Simulation summary

Within r2SCAN+rVV10, SiP2Se6 (R3, rhombohedral) is found to have an elastic modulus c11 of 88.0 GPa, an elastic modulus c12 of 23.9 GPa, an elastic modulus c13 of 1.2 GPa, an elastic modulus c33 of 33.6 GPa, an elastic modulus c44 of 6.9 GPa and an elastic modulus c14 of -0.7 GPa. the scandium hafnium titanium nitride Sc2Hf3TiN6 (C2/m, monoclinic) was studied in r²SCAN, where its elastic modulus c11 equals 508 GPa, its elastic modulus c12 equals 116 GPa, its elastic modulus c13 equals 116 GPa, its elastic modulus c22 equals 498 GPa, its elastic modulus c23 equals 148 GPa and its elastic modulus c33 equals 488 GPa. Within r2SCAN+rVV10, C22H28N2O4 (P-1, triclinic) is found to have an elastic modulus c24 of 2.3 GPa, an elastic modulus c25 of 0.2 GPa, an elastic modulus c26 of -3.0 GPa, an elastic modulus c34 of -0.3 GPa, an elastic modulus c35 of -0.7 GPa and an elastic modulus c36 of 0.6 GPa. the niobium vanadium molybdenum boride NbVMo2B4 (Amm2, orthorhombic) was studied in r²SCAN, where its elastic modulus c44 equals 224 GPa, its elastic modulus c55 equals 202 GPa and its elastic modulus c66 equals 255 GPa.